Computed values

According to HSE06 hybrid DFT, CaCl<sub>4</sub>CsCu (space group P2<sub>1</sub>/m, monoclinic) has a theoretical smallest direct band-gap energy E<sub>g</sub>,dir of 4.63 eV and a bandgap calculated with spin–orbit coupling (SOC) of 4.52 eV.
At the r2SCAN+U level, NbO<sub>6</sub>Sr<sub>2</sub>Ti (space group C2/m, monoclinic) shows a μ<sub>0M</sub> of 0.044 T and a spin polarisation at the Fermi level of 9 %.
At the r2SCAN meta-GGA level, ordered Hg<sub>0.2</sub>Cd<sub>0.8</sub>O (space group C2/m, monoclinic) shows a ⟨V<sub>Bader</sub>⟩(Hg) of 17.2 Å3, a ⟨V<sub>Bader</sub>⟩(Cd) of 13.9 Å3 and a ⟨V<sub>Bader</sub>⟩(O) of 12.0 Å3.
At the r2SCAN with spin–orbit coupling level, Mo4Co2C (space group Fd-3m) shows a Co orbital moment for magnetization along the a axis of 0.040 μB.
At the r2SCAN meta-GGA level, Ba<sub>5</sub>MgSr<sub>2</sub> (space group Pmc2<sub>1</sub>, orthorhombic) shows a zz component of the Mg electric-field-gradient tensor in its principal axis system of 0.16 ×10²¹ V/m², a Mg-site field-gradient asymmetry parameter of 0.04, a size of the Mg NMR quadrupolar coupling C<sub>Q</sub> of 0.748 MHz and a highest nuclear quadrupole resonance frequency of magnesium of 0.224 MHz.
At the r2SCAN meta-GGA level, As<sub>2</sub>LaPt<sub>2</sub> (space group P4/nmm, tetragonal) shows a reflectivity (450 nm) of 46 %, a reflectivity (550 nm) of 44 %, a reflectivity (633 nm) of 45 % and a reflectivity (650 nm) of 45 %.
At the r2SCAN meta-GGA level, Mn3Ta2S8 (space group Pbam) shows a total DOS at the Fermi energy calculated with SOC of 0.21 per eV per atom and a binding energy per atom relative to free atoms (SOC included) of 4.72 eV/atom.
According to r2SCAN+U+rVV10, Cl<sub>4</sub>CrH (space group C2/c, monoclinic) has a density of states effective mass for electrons of 21 m_e, a N<sub>c</sub> at room temperature of 2.4e+21 per cm³, an energy of the next same-spin conduction band above the lowest conduction band of 0.00 eV, an effective mass (holes) of 7.7 m_e, an in-plane m<sub>h</sub>* of 5.4 m_e and a hole DOS effective mass of 12 m_e.
At the r2SCAN meta-GGA level, AlAuBi (space group P4/nmm, tetragonal) shows a ħω_p of 6.99 eV, a √⟨v_F²⟩ of 10.9 ×10⁵ m/s, a resistivity–mean free path product (ρλ) of 11.4 ×10⁻¹⁶ Ω m², a smallest principal plasma frequency of 6.25 eV, a largest principal value of ω<sub>p</sub> of 7.34 eV and an electrical resistivity times electron mean free path (ρ·λ) for transport along the best axis of 10.7 ×10⁻¹⁶ Ω m².
According to r2SCAN+rVV10 shifted to the HSE06 gap, dimorphite (tetraarsenic trisulfide) has a n<sub>a</sub>(589 nm) of 2.78, a refractive index along the b axis at 589 nm of 2.76 and a RI at 589 nm (along c) of 2.82.
At the r2SCAN meta-GGA level, FeGa<sub>2</sub>Rh<sub>4</sub>Y (space group P4/mmm, tetragonal) shows a logarithmic volume derivative of the magnetic moment of 0.46 and a bulk modulus of 177 GPa.
According to r2SCAN meta-GGA, AlCa<sub>2</sub>Ir<sub>2</sub> (space group C2/c, monoclinic) has a formation enthalpy of -0.68 eV/atom.
At the r2SCAN meta-GGA level, MoRu3 (space group P-6m2) shows a volume-normalized absorption cross section of a small nanosphere in water (400–700 nm) of 6.5 μm²/μm³ and a volume-normalized absorption cross section of a small nanosphere in water (700–1350 nm) of 2.6 μm²/μm³.
At the HSE06 hybrid DFT level, F<sub>3</sub>OTc (space group P2<sub>1</sub>2<sub>1</sub>2<sub>1</sub>, orthorhombic) shows a theoretical band-gap energy of 1.53 eV.
According to r2SCAN+rVV10 shifted to the HSE06 gap, AgKS<sub>2</sub>Zn (space group Cmme, orthorhombic) has a n<sub>a</sub>(589 nm) of 2.37, a refractive index along the b axis at 589 nm of 2.23 and a RI at 589 nm (along c) of 2.35.
According to HSE06 hybrid DFT, C<sub>13</sub>H<sub>10</sub>N<sub>4</sub> (space group Cc, monoclinic) has a theoretical band-gap energy of 1.98 eV.
At the r2SCAN meta-GGA level, As<sub>4</sub>Ba<sub>3</sub>H<sub>2</sub>O<sub>14</sub> (space group C2/c, monoclinic) shows an electron band mass of 0.53 m_e.
At the r2SCAN meta-GGA level, Sc<sub>2</sub>Y<sub>3</sub>Zn<sub>3</sub> (space group Immm, orthorhombic) shows an elastic modulus c<sub>11</sub> of 92.4 GPa, an elastic modulus c<sub>12</sub> of 45.1 GPa, an elastic modulus c<sub>13</sub> of 45.7 GPa, an elastic modulus c<sub>22</sub> of 116 GPa, an elastic modulus c<sub>23</sub> of 22.6 GPa and an elastic modulus c<sub>33</sub> of 118 GPa.
At the HSE06 hybrid DFT level, CaEuAuN (space group Cmcm) shows a theoretical band-gap energy of 0.00 eV.
At the r2SCAN meta-GGA level, NiPdSi (space group P-62m, hexagonal) shows an ε<sub>2</sub>^inter(0.5 eV) of 29, an ε<sub>2</sub>^inter(0.75 eV) of 29, an ε<sub>2</sub>^inter(1 eV) of 24, an ε<sub>2</sub>^inter(1.25 eV) of 30, an ε<sub>2</sub>^inter(1.5 eV) of 34 and an ε<sub>2</sub>^inter(2 eV) of 16.
According to r2SCAN meta-GGA, EuRu2Si2 (space group I4/mmm) has a shear elastic modulus of 76.0 GPa, an elastic modulus of 186 GPa, a Poisson's ratio of 0.22, a calculated density of 7.84 g cm⁻³, a bulk modulus of 107 GPa and an elastic anisotropy index Aᵁ of 0.45.
According to r2SCAN meta-GGA, CuGa<sub>12</sub>Y<sub>3</sub> (space group P4/mmm, tetragonal) has an unscreened Drude plasma energy of 5.35 eV, a minimum unscreened plasma energy over polarizations of 3.86 eV, an energy of the lowest-lying plasmon of 14.18 eV, a −ε<sub>1</sub>/ε<sub>2</sub> at 633 nm of 0.49, a total solar absorptance of an opaque surface of 27 % and a visible transmittance T<sub>vis</sub> at a film thickness of 10 nm of 12 %.
At the r2SCAN+rVV10 level, LiSrPuSe3 (space group P21/m) shows a local magnetic moment on Pu of 4.81 μB.
According to HSE06 hybrid DFT, BaCaMoO<sub>6</sub>Sr (space group F-43m, cubic) has a theoretical band-gap energy of 3.44 eV.
At the r2SCAN+U shifted to the HSE06 gap level, Tutton's salt Rb<sub>2</sub>Fe(SO<sub>4</sub>)<sub>2</sub>·6H<sub>2</sub>O shows a direct absorption onset at α = 1 μm⁻¹ of 6.47 eV, a theoretical energy difference ΔE (absorption onset minus band gap) of 2.18 eV, a direct absorption onset at α = 10 μm⁻¹ of 8.16 eV, an absorption coefficient at 589 nm from direct transitions of 0.00 per μm and a η<sub>max</sub> of an ideal 0.5 μm thick solar cell (direct transitions only) of 0.0 %.
At the r2SCAN meta-GGA level, O<sub>3</sub>OsSr (space group C2/m, monoclinic) shows an absolute local spin moment on Os including SOC of 0.46 μB.
According to r2SCAN meta-GGA, Ba<sub>4</sub>N<sub>8</sub>PuTh<sub>3</sub> (space group R-3m, rhombohedral) has a local magnetic moment on Pu of 3.78 μB.
According to r2SCAN meta-GGA, P<sub>2</sub>Sc<sub>4</sub>Se (space group R-3m, rhombohedral) has a total magnetic moment per atom of 0.00 μ_B/atom.
At the r2SCAN meta-GGA level, Cu<sub>2</sub>MgRuY<sub>4</sub> (space group R-3m, rhombohedral) shows a real part of the dielectric function at 633 nm of -0.49 and an imaginary part of the dielectric function at 633 nm of 16.
At the r2SCAN+U shifted to the HSE06 gap level, CuO<sub>15</sub>V<sub>6</sub> (space group P1, triclinic) shows a refractive index n at 5° from [100] (λ = 589 nm) of 2.23, a refractive index at 589 nm for light polarized at 34° to b of 2.56 and a RI at 589 nm (50° from the c axis) of 3.28.
At the r2SCAN meta-GGA level, CrTa<sub>2</sub>Ti (space group P4/mmm, tetragonal) shows a total DOS at the Fermi energy calculated with SOC of 1.26 per eV per atom and a binding energy per atom relative to free atoms (SOC included) of 5.70 eV/atom.
At the r2SCAN meta-GGA level, In<sub>4</sub>IrY (space group Cmcm, orthorhombic) shows a volume-normalized absorption cross section of a small nanosphere in water (400–700 nm) of 13 μm²/μm³ and a volume-normalized absorption cross section of a small nanosphere in water (700–1350 nm) of 4.9 μm²/μm³.